DFT results

B2GP-PLYP-D3(BJ)//ωB97X-D3(BJ) predicts that CClBr → CCl + Br (gas phase) (remark: not checked against measurements) has a bond dissociation energy (BDE) at 0 K of 2.54 eV.
r2SCAN meta-GGA gives palladium at an interstitial site (Pd_i) in wurtzite aluminum nitride (at the lowest point of the migration energy curve) (remark: not checked against measurements) an algebraically smallest eigenvalue of P_ij, the elastic dipole tensor, in the 0 charge state (positive if the crystal expands) of 20.1 eV, an intermediate eigenvalue of the elastic dipole tensor in charge state 0 (positive for lattice expansion) of 21.4 eV and a largest principal value of the elastic dipole tensor in charge state 0 (positive for lattice expansion) of 26.2 eV.